First-principles data

According to Boltzmann equation in PET-MAD, on a structure that the potential relaxed and DFT didn't, CuAu-type GaInAs2 (temperature: 300) has a mean phonon thermal conductivity κ_ph at 300 K from the Peierls-Boltzmann equation with a learned interatomic potential of 19.45 W/m-K, a highest principal lattice thermal conductivity at 300 K from the Peierls–Boltzmann equation with a machine-learned force field of 20.18 W/m-K, a lattice thermal conductivity along the least conductive direction at 300 K (BTE, machine-learned potential) of 17.99 W/m-K, a MLIP-based Boltzmann-transport lattice thermal conductivity anisotropy (highest/lowest direction) at 300 K of 1.12, a κ_L,avg (300 K, isotopically pure, BTE, MLIP) of 19.55 W/m-K and an average phonon linewidth-to-frequency ratio at 300 K from the Boltzmann transport equation with a machine-learned interatomic potential of 0.83 %. Experiment gives In0.5Ga0.5As (alloy, F-43m) a thermal conductivity of 0.05 W/(cm K) (polycrystal, lattice part, minimum of the alloy series). At the Boltzmann equation in PET-MAD, on a structure that the potential relaxed and DFT didn't level, Cu2NiWSe4 (P-42m) (temperature: 300) shows a mean phonon thermal conductivity κ_ph at 300 K from the Peierls-Boltzmann equation with a learned interatomic potential of 5.98 W/m-K, a highest principal lattice thermal conductivity at 300 K from the Peierls–Boltzmann equation with a machine-learned force field of 6.06 W/m-K, a lattice thermal conductivity along the least conductive direction at 300 K (BTE, machine-learned potential) of 5.84 W/m-K, a MLIP-based Boltzmann-transport lattice thermal conductivity anisotropy (highest/lowest direction) at 300 K of 1.04, a κ_L,avg (300 K, isotopically pure, BTE, MLIP) of 6.05 W/m-K and an average phonon linewidth-to-frequency ratio at 300 K from the Boltzmann transport equation with a machine-learned interatomic potential of 1.79 %. At the Boltzmann equation in PET-OMat, on a structure that the potential relaxed and DFT didn't level, tetragonal PdCuO2 (#98) (temperature: 300) (remark: without scattering by spins) shows a mean phonon thermal conductivity κ_ph at 300 K from the Peierls-Boltzmann equation with a learned interatomic potential of 31.93 W/m-K, a highest principal lattice thermal conductivity at 300 K from the Peierls–Boltzmann equation with a machine-learned force field of 34.28 W/m-K, a lattice thermal conductivity along the least conductive direction at 300 K (BTE, machine-learned potential) of 30.76 W/m-K, a MLIP-based Boltzmann-transport lattice thermal conductivity anisotropy (highest/lowest direction) at 300 K of 1.11, a κ_L,avg (300 K, isotopically pure, BTE, MLIP) of 33.25 W/m-K and a κ_L along a at 300 K (MLIP, BTE) of 30.76 W/m-K. At the Boltzmann equation in PET-MAD, on a structure that the potential relaxed and DFT didn't level, monoclinic Al4PbSrO8 (#6) (temperature: 300) shows a mean phonon thermal conductivity κ_ph at 300 K from the Peierls-Boltzmann equation with a learned interatomic potential of 1.88 W/m-K, a highest principal lattice thermal conductivity at 300 K from the Peierls–Boltzmann equation with a machine-learned force field of 2.10 W/m-K, a lattice thermal conductivity along the least conductive direction at 300 K (BTE, machine-learned potential) of 1.58 W/m-K, a MLIP-based Boltzmann-transport lattice thermal conductivity anisotropy (highest/lowest direction) at 300 K of 1.33, a κ_L,avg (300 K, isotopically pure, BTE, MLIP) of 1.88 W/m-K and an average phonon linewidth-to-frequency ratio at 300 K from the Boltzmann transport equation with a machine-learned interatomic potential of 3.08 %. At the Boltzmann equation in PET-MAD, on a structure that the potential relaxed and DFT didn't level, cubic AlN (aluminum nitride) (#216) (temperature: 300, grain: 20) shows a mean phonon thermal conductivity κ_ph at 300 K from the Peierls-Boltzmann equation with a learned interatomic potential of 289.42 W/m-K, a highest principal lattice thermal conductivity at 300 K from the Peierls–Boltzmann equation with a machine-learned force field of 289.42 W/m-K, a lattice thermal conductivity along the least conductive direction at 300 K (BTE, machine-learned potential) of 289.42 W/m-K, a MLIP-based Boltzmann-transport lattice thermal conductivity anisotropy (highest/lowest direction) at 300 K of 1.00, a κ_L,avg (300 K, isotopically pure, BTE, MLIP) of 289.73 W/m-K and an average phonon linewidth-to-frequency ratio at 300 K from the Boltzmann transport equation with a machine-learned interatomic potential of 0.18 %. In the lab, AlN (P63mc) shows a thermal conductivity of 180 W/(m K) (substrate ceramic). At the Boltzmann equation in PET-MAD, on a structure that the potential relaxed and DFT didn't level, orthorhombic Mg3Rb2Cs2Br2Cl8 (#64) (temperature: 300) shows a mean phonon thermal conductivity κ_ph at 300 K from the Peierls-Boltzmann equation with a learned interatomic potential of 0.42 W/m-K, a highest principal lattice thermal conductivity at 300 K from the Peierls–Boltzmann equation with a machine-learned force field of 0.49 W/m-K, a lattice thermal conductivity along the least conductive direction at 300 K (BTE, machine-learned potential) of 0.28 W/m-K, a MLIP-based Boltzmann-transport lattice thermal conductivity anisotropy (highest/lowest direction) at 300 K of 1.76, a κ_L,avg (300 K, isotopically pure, BTE, MLIP) of 0.42 W/m-K and an average phonon linewidth-to-frequency ratio at 300 K from the Boltzmann transport equation with a machine-learned interatomic potential of 7.22 %. According to Boltzmann equation in PET-MAD, on a structure that the potential relaxed and DFT didn't, YMgIn3SnN6 (P21) (temperature: 300, grain: 50) has a mean phonon thermal conductivity κ_ph at 300 K from the Peierls-Boltzmann equation with a learned interatomic potential of 25.39 W/m-K, a highest principal lattice thermal conductivity at 300 K from the Peierls–Boltzmann equation with a machine-learned force field of 28.06 W/m-K, a lattice thermal conductivity along the least conductive direction at 300 K (BTE, machine-learned potential) of 21.36 W/m-K, a MLIP-based Boltzmann-transport lattice thermal conductivity anisotropy (highest/lowest direction) at 300 K of 1.31, a κ_L,avg (300 K, isotopically pure, BTE, MLIP) of 25.84 W/m-K and an average phonon linewidth-to-frequency ratio at 300 K from the Boltzmann transport equation with a machine-learned interatomic potential of 0.40 %. According to Boltzmann equation in PET-MAD, on a structure that the potential relaxed and DFT didn't, Rb2CuOsO6 (I4/m) (temperature: 300) has a mean phonon thermal conductivity κ_ph at 300 K from the Peierls-Boltzmann equation with a learned interatomic potential of 1.57 W/m-K, a highest principal lattice thermal conductivity at 300 K from the Peierls–Boltzmann equation with a machine-learned force field of 1.98 W/m-K, a lattice thermal conductivity along the least conductive direction at 300 K (BTE, machine-learned potential) of 0.74 W/m-K, a MLIP-based Boltzmann-transport lattice thermal conductivity anisotropy (highest/lowest direction) at 300 K of 2.66, a κ_L,avg (300 K, isotopically pure, BTE, MLIP) of 1.57 W/m-K and an average phonon linewidth-to-frequency ratio at 300 K from the Boltzmann transport equation with a machine-learned interatomic potential of 6.84 %.